Q: What does r²SCAN give for FeAuSb4 (P2/m) (+3% biaxial strain in the (001) plane)?
A: The length of lattice vector a is 5.540 Å, the cell length b is 4.033 Å, the lattice parameter c is 6.441 Å, the ρ is 8.538 g/cm3, the average nearest-neighbor distance is 2.565 Å and the minimum distance from Fe to its nearest neighbors is 2.452 Å.

Q: What does HSE06+D3 give for C16H48Ge4In2P2 (P-1)?
A: The length of lattice vector a is 9.182 Å, the cell length b is 9.448 Å, the lattice parameter c is 9.675 Å, the ρ is 1.825 g/cm3 and the average nearest-neighbor distance is 1.201 Å.

Task: estimate the r²SCAN result for Cs4Mg2Cd2Sb3As (Fmm2) (at 0.5 GPa).
Answer: length of lattice vector a 9.657 Å, cell length b 9.700 Å, lattice parameter c 17.79 Å, ρ 4.964 g/cm3, average nearest-neighbor distance 3.144 Å and minimum distance from Sb to its nearest neighbors 2.926 Å

Task: estimate the r²SCAN result for Yb2AgAuIn4 (Amm2) (-1.5% uniaxial strain along [010]).
Answer: length of lattice vector a 7.581 Å, cell length b 4.532 Å, lattice parameter c 10.84 Å, ρ 9.904 g/cm3, average nearest-neighbor distance 2.901 Å and minimum distance from Ag to its nearest neighbors 2.828 Å

Task: estimate the r²SCAN result for HfV3In2C2 (P3m1).
Answer: length of lattice vector a 3.093 Å, lattice parameter c 13.85 Å, ρ 8.469 g/cm3 and average nearest-neighbor distance 2.289 Å

Q: What does r²SCAN give for Cr2Ru (Fd-3m) (at 3 GPa)?
A: The length of lattice vector a is 6.585 Å, the ρ is 9.542 g/cm3, the average nearest-neighbor distance is 2.462 Å, the minimum distance from Ru to its nearest neighbors is 2.730 Å, the longest Ru bond length in the first coordination shell is 2.851 Å and the volumetric strain is -0.994 %.

Q: What does r²SCAN+D3(BJ) give for Cd3Hg5O8 (P1)?
A: The length of lattice vector a is 6.107 Å, the cell length b is 6.145 Å, the lattice parameter c is 6.764 Å, the ρ is 10.43 g/cm3, the average nearest-neighbor distance is 2.121 Å and the minimum distance from Cd to its nearest neighbors is 2.277 Å.

Task: estimate the r²SCAN result for Sc2InSe (R-3m) (-1.5% uniaxial strain along [11-20]).
Answer: length of lattice vector a 3.689 Å, lattice parameter c 22.98 Å, ρ 5.269 g/cm3, average nearest-neighbor distance 2.775 Å, minimum distance from In to its nearest neighbors 3.032 Å and longest In bond length in the first coordination shell 3.035 Å